{"formula": "HgZn5S4Te2", "sg": "R3", "case": "strained +4.5% in shear between [11-20] and [0001]", "xc": "r²SCAN", "remark": "without LO-TO splitting", "highest optical phonon frequency at Γ [1/cm]": 313}
{"formula": "Hf4O2AsTe", "sg": "P-6m2", "xc": "r²SCAN", "formation energy [eV per atom]": -1.4}